TiK2S3 (C2/c)
functional: r2SCAN+rVV10
elastic constant C44: 21.2 GPa
elastic constant C55: 4.7 GPa
elastic constant C66: 9.1 GPa
elastic constant C15: 0.9 GPa
elastic constant C25: -3.1 GPa
elastic constant C35: 3.2 GPa

CuCa2F8 (C2/m)
functional: r²SCAN
elastic constant C46: 9.2 GPa

Au3Mg5Ca2 (Cmc21)
functional: r²SCAN
elastic constant C11: 71.6 GPa
elastic constant C12: 49.3 GPa
elastic constant C13: 47.5 GPa
elastic constant C22: 78.4 GPa
elastic constant C23: 36.6 GPa
elastic constant C33: 67.5 GPa

Ni2Ca2Ge (Fdd2)
functional: r²SCAN
elastic constant C11: 101 GPa
elastic constant C12: 62.6 GPa
elastic constant C13: 40.8 GPa
elastic constant C22: 115 GPa
elastic constant C23: 44.8 GPa
elastic constant C33: 102 GPa

ZnCu2Pt (I-4m2)
functional: r²SCAN
elastic constant C11: 224 GPa
elastic constant C12: 153 GPa
elastic constant C13: 156 GPa
elastic constant C33: 221 GPa
elastic constant C44: 76.2 GPa
elastic constant C66: 89.8 GPa

CuRh2Sr3 (R-3c)
functional: r²SCAN
elastic constant C11: 73.0 GPa
elastic constant C12: 27.6 GPa
elastic constant C13: 34.0 GPa
elastic constant C33: 121 GPa
elastic constant C44: 17.4 GPa
elastic constant C14: 0.0 GPa

AcIrH4 (C2/c)
functional: r²SCAN
elastic constant C44: 30.8 GPa
elastic constant C55: 16.1 GPa
elastic constant C66: 35.7 GPa
elastic constant C15: 11.9 GPa
elastic constant C25: -15.9 GPa
elastic constant C35: -4.6 GPa

Al3Na7O8 (P-1)
functional: r²SCAN
elastic constant C11: 128 GPa
elastic constant C12: 43.1 GPa
elastic constant C13: 39.6 GPa
elastic constant C22: 126 GPa
elastic constant C23: 40.6 GPa
elastic constant C33: 117 GPa

SrZn2As2O8 (P21/c)
functional: r²SCAN
elastic constant C11: 94.3 GPa
elastic constant C12: 50.5 GPa
elastic constant C13: 55.7 GPa
elastic constant C22: 104 GPa
elastic constant C23: 45.7 GPa
elastic constant C33: 72.2 GPa

C26H31NO3 (P1)
functional: r2SCAN+rVV10
elastic constant C24: -2.4 GPa
elastic constant C25: -0.6 GPa
elastic constant C26: 0.8 GPa
elastic constant C34: 1.1 GPa
elastic constant C35: 0.4 GPa
elastic constant C36: 1.8 GPa

Pd9YCa2 (P4/mmm)
functional: r²SCAN
elastic constant C11: 146 GPa
elastic constant C12: 105 GPa
elastic constant C13: 103 GPa
elastic constant C33: 143 GPa
elastic constant C44: 58.9 GPa
elastic constant C66: 58.9 GPa

B2 nickel monosilicide (Pm-3m)
functional: r²SCAN
elastic constant C11: 210 GPa
elastic constant C12: 196 GPa
elastic constant C44: 63.6 GPa

Ba3Ga2Al2 (Immm)
functional: r²SCAN
elastic constant C11: 74.1 GPa
elastic constant C12: 11.3 GPa
elastic constant C13: 9.0 GPa
elastic constant C22: 52.4 GPa
elastic constant C23: 26.3 GPa
elastic constant C33: 35.9 GPa

ZnNi7P2 (I4/mmm)
functional: r²SCAN
elastic constant C11: 296 GPa
elastic constant C12: 148 GPa
elastic constant C13: 156 GPa
elastic constant C33: 281 GPa
elastic constant C44: 95.3 GPa
elastic constant C66: 91.2 GPa

Er2Mo2C3 (C2/m)
functional: r²SCAN
elastic constant C46: -16.3 GPa

Bi2SnHg (R-3m)
functional: r2SCAN+rVV10
elastic constant C11: 78.9 GPa
elastic constant C12: 37.1 GPa
elastic constant C13: 49.4 GPa
elastic constant C33: 63.0 GPa
elastic constant C44: 35.2 GPa
elastic constant C14: 18.9 GPa

CuCa2Ge2 (C2/m)
functional: r²SCAN
elastic constant C44: 49.3 GPa
elastic constant C55: 42.0 GPa
elastic constant C66: 45.1 GPa
elastic constant C15: 3.1 GPa
elastic constant C25: 4.6 GPa
elastic constant C35: 4.2 GPa

Sc4HfIn5 (P4/mmm)
functional: r²SCAN
elastic constant C11: 122 GPa
elastic constant C12: 56.6 GPa
elastic constant C13: 55.8 GPa
elastic constant C33: 127 GPa
elastic constant C44: 65.4 GPa
elastic constant C66: 48.2 GPa

In2PtZr6 (P-62m)
functional: r²SCAN
elastic constant C11: 176 GPa
elastic constant C12: 79.3 GPa
elastic constant C13: 71.8 GPa
elastic constant C33: 162 GPa
elastic constant C44: 57.9 GPa

hafnium diarsenide (HfAs2) (Pnma)
functional: r²SCAN
elastic constant C44: 70.2 GPa
elastic constant C55: 83.3 GPa
elastic constant C66: 105 GPa

wurtzite manganese monoxide (P63mc)
functional: r2SCAN+U
elastic constant C11: 151 GPa
elastic constant C12: 99.7 GPa
elastic constant C13: 98.6 GPa
elastic constant C33: 165 GPa
elastic constant C44: 24.0 GPa

Rh3YP (I4mm)
functional: r²SCAN
elastic constant C11: 237 GPa
elastic constant C12: 139 GPa
elastic constant C13: 157 GPa
elastic constant C33: 255 GPa
elastic constant C44: 52.0 GPa
elastic constant C66: 101 GPa

NiRhGe2 (Pmc21)
functional: r²SCAN
elastic constant C44: 110 GPa
elastic constant C55: 107 GPa
elastic constant C66: 85.9 GPa

TiPdAu6 (C2/m)
functional: r²SCAN
elastic constant C46: 14.4 GPa

InAg2La5 (I4/mcm)
functional: r²SCAN
elastic constant C11: 62.6 GPa
elastic constant C12: 36.2 GPa
elastic constant C13: 34.0 GPa
elastic constant C33: 45.9 GPa
elastic constant C44: 18.6 GPa
elastic constant C66: 13.1 GPa

BaTe4O9 (C2/c)
functional: r²SCAN
elastic constant C11: 49.9 GPa
elastic constant C12: 20.1 GPa
elastic constant C13: 11.0 GPa
elastic constant C22: 55.9 GPa
elastic constant C23: 16.0 GPa
elastic constant C33: 122 GPa

LuFe4Ge2 (Pnnm)
functional: r²SCAN
elastic constant C11: 163 GPa
elastic constant C12: 87.3 GPa
elastic constant C13: 111 GPa
elastic constant C22: 199 GPa
elastic constant C23: 68.2 GPa
elastic constant C33: 252 GPa

Zn2Ba (Imma)
functional: r²SCAN
elastic constant C44: 8.6 GPa
elastic constant C55: 8.5 GPa
elastic constant C66: 3.3 GPa

La5SbSe4 (Immm)
functional: r2SCAN+rVV10
elastic constant C11: 118 GPa
elastic constant C12: 18.4 GPa
elastic constant C13: 76.6 GPa
elastic constant C22: 176 GPa
elastic constant C23: 18.5 GPa
elastic constant C33: 117 GPa

Co2Ba2Ge2C (P-1)
functional: r²SCAN
elastic constant C45: 0.5 GPa
elastic constant C46: 5.9 GPa
elastic constant C56: -3.1 GPa

C20H20Cu5N6O14 (P-1)
functional: r2SCAN+rVV10
elastic constant C45: -1.9 GPa
elastic constant C46: 0.1 GPa
elastic constant C56: -5.4 GPa

Mo3AlSr6O14 (C2)
functional: r2SCAN+U
elastic constant C44: 66.2 GPa
elastic constant C55: 101 GPa
elastic constant C66: 68.3 GPa
elastic constant C15: 3.3 GPa
elastic constant C25: -2.7 GPa
elastic constant C35: 10.6 GPa